Calculated properties

Task: estimate the derived from our DFT code (r2SCAN) and from the RPA on formation and cohesion (on r2SCAN's orbitals) result for Co8Zn (I4/mmm).
Answer: ΔE_f(RPA) − ΔE_f(DFT) 0.091 eV/atom

Task: estimate the derived from our DFT code (r2SCAN) and from the RPA on formation and cohesion (on r2SCAN's orbitals) result for CaCoC2 (Amm2).
Answer: ΔE_f(RPA) − ΔE_f(DFT) 0.048 eV/atom

Task: estimate the derived from our DFT code (r2SCAN) and from the RPA on formation and cohesion (on r2SCAN's orbitals) result for GaAl(PO4)2 (C2).
Answer: ΔE_f(RPA) − ΔE_f(DFT) 0.00 eV/atom

Task: estimate the derived from VASP (r2SCAN) and from the RPA on formation and cohesion (on r2SCAN's orbitals) result for Ti2Ni2Be15 (R-3m).
Answer: ΔE_f(RPA) − ΔE_f(DFT) 0.02 eV/atom

Q: What does derived from our DFT code (r2SCAN) and from the RPA on formation and cohesion (on r2SCAN's orbitals) give for Sr5Si2Bi (No. 140)?
A: The ΔE_f(RPA) − ΔE_f(DFT) is 0.055 eV/atom.

Q: What does derived from ABINIT (r2SCAN) and from the RPA on formation and cohesion (on r2SCAN's orbitals) give for NbV2C (No. 63)?
A: The ΔE_f(RPA) − ΔE_f(DFT) is 0.007 eV/atom.

Q: What does derived from our DFT code (r2SCAN) and from the RPA on formation and cohesion (on r2SCAN's orbitals) give for Ge2Te3 (No. 162)?
A: The ΔE_f(RPA) − ΔE_f(DFT) is 0.042 eV/atom.

Q: What does derived from VASP (r2SCAN) and from the RPA on formation and cohesion (on r2SCAN's orbitals) give for Ti3SiC2 (No. 194)?
A: The ΔE_f(RPA) − ΔE_f(DFT) is 0.068 eV/atom.

Q: What does derived from our DFT code (r2SCAN) and from the RPA on formation and cohesion (on r2SCAN's orbitals) give for hexagonal Y2O3 (No. 164)?
A: The ΔE_f(RPA) − ΔE_f(DFT) is -0.044 eV/atom.

Task: estimate the derived from our DFT code (r2SCAN) and from the RPA on formation and cohesion (on r2SCAN's orbitals) result for Hf2N2S (P-3m1).
Answer: ΔE_f(RPA) − ΔE_f(DFT) 0.131 eV/atom

Q: What does derived from our DFT code (r2SCAN) and from the RPA on formation and cohesion (on r2SCAN's orbitals) give for Ti6BAs2 (No. 189)?
A: The ΔE_f(RPA) − ΔE_f(DFT) is 0.054 eV/atom.

Q: What does derived from our DFT code (r2SCAN) and from the RPA on formation and cohesion (on r2SCAN's orbitals) give for Na2NiSe2 (No. 36)?
A: The ΔE_f(RPA) − ΔE_f(DFT) is -0.02 eV/atom.

Q: What does derived from VASP (r2SCAN) and from the RPA on formation and cohesion (on r2SCAN's orbitals) give for SrCu3Ru4O12 (No. 204)?
A: The ΔE_f(RPA) − ΔE_f(DFT) is 0.12 eV/atom.

Task: estimate the derived from VASP (r2SCAN) and from the RPA on formation and cohesion (on r2SCAN's orbitals) result for MoSi2-type Ti2Zn (I4/mmm).
Answer: ΔE_f(RPA) − ΔE_f(DFT) 0.013 eV/atom

Q: What does derived from our DFT code (r2SCAN) and from the RPA on formation and cohesion (on r2SCAN's orbitals) give for Li2Sr3Sc2O5S2 (No. 139)?
A: The ΔE_f(RPA) − ΔE_f(DFT) is -0.02 eV/atom.

Q: What does derived from VASP (r2SCAN) and from the RPA on formation and cohesion (on r2SCAN's orbitals) give for TiPt2 (No. 71)?
A: The ΔE_f(RPA) − ΔE_f(DFT) is 0.048 eV/atom.

Task: estimate the derived from our DFT code (r2SCAN) and from the RPA on formation and cohesion (on r2SCAN's orbitals) result for Y3GaS6 (Cmc21).
Answer: ΔE_f(RPA) − ΔE_f(DFT) -0.023 eV/atom

Task: estimate the derived from our DFT code (r2SCAN) and from the RPA on formation and cohesion (on r2SCAN's orbitals) result for Zr6C3O2 (C2/m).
Answer: ΔE_f(RPA) − ΔE_f(DFT) 0.015 eV/atom

Task: estimate the derived from our DFT code (r2SCAN) and from the RPA on formation and cohesion (on r2SCAN's orbitals) result for Ti3C2S (No. 194).
Answer: ΔE_f(RPA) − ΔE_f(DFT) 0.059 eV/atom

Task: estimate the derived from our DFT code (r2SCAN) and from the RPA on formation and cohesion (on r2SCAN's orbitals) result for Sr2ScGaO5 (Ima2).
Answer: ΔE_f(RPA) − ΔE_f(DFT) -0.05 eV/atom

Task: estimate the derived from ABINIT (r2SCAN) and from the RPA on formation and cohesion (on r2SCAN's orbitals) result for Ti3S (No. 82).
Answer: ΔE_f(RPA) − ΔE_f(DFT) 0.054 eV/atom

Q: What does derived from VASP (r2SCAN) and from the RPA on formation and cohesion (on r2SCAN's orbitals) give for Cu3GaS4 (I-42m)?
A: The ΔE_f(RPA) − ΔE_f(DFT) is 0.056 eV/atom.

Task: estimate the derived from our DFT code (r2SCAN) and from the RPA on formation and cohesion (on r2SCAN's orbitals) result for Be4SbO7 (No. 216).
Answer: ΔE_f(RPA) − ΔE_f(DFT) -0.032 eV/atom

Q: What does derived from our DFT code (r2SCAN) and from the RPA on formation and cohesion (on r2SCAN's orbitals) give for Pd6Te (R-3m)?
A: The ΔE_f(RPA) − ΔE_f(DFT) is -0.025 eV/atom.